DFT results

Crystal, Symmetry, System, Theory, Remark, Result
hydrogen-terminated silicon (111) surface with one H on each topmost atom, -, "one impact of a neutral 25 eV Ar atom, θi = 0°, b = 1.72 Å from H at +1.5 Å and 1.72 Å from Si at 0 Å relative to the top, T_slab = 0 K, depth positive below the host's top atom and negative above", r2SCAN molecular dynamics, "one trajectory, not a mean", distance from the projectile to its nearest atom (at 1.2 fs) 2.97 Å; distance from the projectile to its nearest atom (at 7.1 fs) 2.49 Å; distance from the projectile to its nearest atom (at 13 fs) 2.15 Å; distance from the projectile to its nearest atom (at 19 fs) 2.17 Å; distance from the projectile to its nearest atom (at 25.1 fs) 2.26 Å; distance from the projectile to its nearest atom (at 31.4 fs) 2.06 Å
"bare, unpassivated (10-10) AlN", -, "N atom (in C2H6N; bonded to 2 C, and to Al of the surface) of reacted Sn(NMe2)4 (split into C4H12N2Sn (on Al and N), C2H6N (on Al and N) and C2H6N (on Al)), 0.59 nm⁻² coverage", r2SCAN ΔSCF on r2SCAN+rVV10 geometries, "its lab check passed, but had no case like this; other products may be lower", "core-level N 1s binding energy (from the vacuum level of the adsorbate-free surface, calibrated to one measured line) 402.65 eV; core-level N 1s binding-energy shift (relative to the substrate's own line) 1.54 eV; initial-state part of the N 1s shift (relative to the substrate's own line) 1.09 eV; final-state (screening) part of the N 1s shift (relative to the substrate's own line) 0.45 eV"
gas-phase ligand exchange Ru(acac)3 + BH3 → RuH(acac)2 + BH2OC(CH3)(CHC(CH3)(O)), -, acac: acetylacetonate, PBE0-D3(BJ)//ωB97X-D3(BJ), not checked against measurements, reaction enthalpy at 298 K -90.8 kJ/mol
amorphous Ga-Zn oxide (Ga:Zn = 1:2), -, "O atom (bonded to 1 Ga and 3 Zn; 3.27 Å from the defect) at interstitial H (charge -1; as a hydroxyl; nearest metals Zn at 2.4 Å, Ga at 2.6 Å, Zn at 2.6 Å, Ga at 2.6 Å and Zn at 3.0 Å)", HSE06 on r2SCAN geometries, "such values missed their lab check; a learned potential made the glass; metals trap two of the electrons, and in HSE06 such forms are almost never as stable as charge +1", quadrupole coupling C_Q of ¹⁷O 2.21 MHz
Ga vacancy near the SiO₂ interface on both polar faces of GaN, -, "1.2 Å inside GaN from its N-polar (000-1) interface with SiO₂ (interface 2), bonded to 4 N", HSE06, one site in one model, "net spin moment (charge state +1) 0.00 μB; shortest distance across the vacancy, N-N (charge state +1) 1.10 Å"
W diffusion along the (21-31) twin boundary in hcp Ru, -, -, RPBE, the same calculation in r2SCAN missed its lab check, segregation energy from its most stable site in bulk Ru (negative if bound) -0.20 eV
molybdenum mononitride, Pnma, "P at a vacancy trap on the Mo sublattice, P adjacent to 3 N, relative to the defect-free crystal and gas-phase P2, pure Mo as reservoir for the removed Mo", PBEsol on rescaled r2SCAN geometries, "not checked against measurements; the defect's cell may have distorted, which slightly raises its energy", solution energy (without zero-point energy) 2.44 eV; solution energy (with zero-point energy from r2SCAN) 2.48 eV
bare wz-ZnO(10-10) surface, -, "reaction ZrCp(NMe2)3 → Zr(C5H5)(NMe2)2* + NMe2* (dissociative adsorption), 1.34 nm² surface cell", RPBE//r2SCAN+rVV10, r2SCAN+rVV10 missed its lab check on barriers; a higher saddle may lie on the way; a lower path may exist; crowded by its periodic images; the saddle covers only a later part of the step, activation barrier (from the adsorbed state) 0.98 eV; transition-state energy (relative to the separated reactants) 0.97 eV
CuCl₂ (001), -, "reaction Cu* + SMe2(g) → Cu(SMe2)* at a top Cu atom (originally bonded to 4 Cl), 1.67 nm² surface cell", rev-vdW-DF2//r2SCAN+rVV10, not checked against measurements; a lower magnetic state may exist; a state may be metastable; its electronic state is in doubt, reaction energy of the ligand's uptake -0.60 eV
hydroxylated monoclinic HfO₂(-111) (2.3 terminal and 2.3 bridging OH per nm²) with OH replaced by Br at 0.8 per nm², -, "recoil ejection of Hf from the surface, kick along the outward normal to Hf, 6 Hf-O and 1 Hf-Br bonds to the surface, 2.12 Å below the highest atom, 1.31 nm² cell at 0 K", PBEsol on r2SCAN geometries, not checked against measurements, frozen-atom removal energy (to take neutral Hf far away with every atom frozen) 24.79 eV
In-Ga-O in the amorphous phase (In:Ga at. ratio 3:1), -, "In atom (bonded to 6 O; to 5 O without the defect; 3.23 Å from the defect) at interstitial H (charge -1; as a hydroxyl; nearest metals In at 2.5 Å, In at 2.5 Å, In at 2.6 Å, In at 2.8 Å and In at 3.2 Å)", r²SCAN, "such values missed their lab check, which had only other elements; a learned potential made the glass; metals trap two of the electrons, and in HSE06 such forms are almost never as stable as charge +1; includes a lasting rearrangement of the glass", quadrupole coupling C_Q of ¹¹⁵In -155 MHz; field-gradient asymmetry η 0.65
4H-carborundum, -, "Sc_Si-Cᵢ, Si k-site, spin moment 1 μB at q = 0, 0 μB at q = -1, not the ground-state structure at q = -1 but a metastable one", DD-r2SCAN, "such barriers missed their lab check, and real ones can be far lower", classical capture barrier from the configuration-coordinate curves (electron capture at charge 0) 0.25 eV; Marcus capture barrier (electron capture at charge 0) 0.21 eV; Marcus capture barrier (hole capture at charge -1) 1.15 eV
β-Si₃N₄(0001) covered with NH₂ (6.0 nm⁻²) and NH (6.0 nm⁻²), -, "band of the symmetric N-H stretch of weakly hydrogen-bonded NH2 bonded to Si (one mode per cell) at the reacting site before the step N-HfCl(NH2)2* + NH3 → N-Hf(NH2)3* + HCl (earlier: HfCl4 binds at N-H and loses Cl as HCl, then NH3 replaces the grafted group's Cl with NH2, releasing HCl (twice)), cell area 1.5 nm²", r2SCAN+rVV10, -, mean length of the stretching bonds 1.012 Å; Cartesian force constant between the bond's two atoms (along the bond) 41.5 eV/Å²; hydrogen-bond length from H to N 2.29 Å
WSe2, -, "recoiling Se atom, 2H polytype, bonded to 3 W, 150-atom cell at 0 K, at r2SCAN+rVV10's lattice, kicked along [0.7 0.3 -1 0.48], 31° from pointing at a bonded neighbour, on a line that passes 0.9 Å from the Se atom 4.6 Å ahead, one trajectory after a recoil of 67.5 eV", r2SCAN molecular dynamics, -, kinetic energy of the struck atom (at 6.21 fs) 59.99 eV; kinetic energy of the struck atom (at 8.09 fs) 53.60 eV; kinetic energy of the struck atom (at 12.27 fs) 39.00 eV; kinetic energy of the struck atom (at 18.28 fs) 34.22 eV; kinetic energy of the struck atom (at 28.27 fs) 29.21 eV; kinetic energy of the struck atom (at 41.34 fs) 12.03 eV
the reaction Ni(acac)2* → Ni(acac)* + acac* on Al/Ni-terminated NiAl(110) precovered with 4.9 C2H5 per nm², -, "1.64 nm² cell, acac: acetylacetonate", rev-vdW-DF2, "the layer rearranges into a higher form than its reference, and a lower one may exist; getting through the layer probably has a higher barrier; DFT didn't follow the whole path", Ni-O distance in the transition state (breaking bond) 2.01 Å; magnitude of the transition state's imaginary frequency (rigid slab) 84 cm-1; net Bader charge on the adsorbate in the transition state -1.23 e; zero-point correction to the forward barrier -0.07 eV
rock salt ZnO with Na on 4.17% of the cation sites and In on 4.17% of the cation sites, -, "stress-free, one quasi-random Zn44Na2In2O48 cell", r²SCAN, the same calculation in r2SCAN+rVV10 missed its lab check, energy relative to the wurtzite phase 158.6 meV per formula unit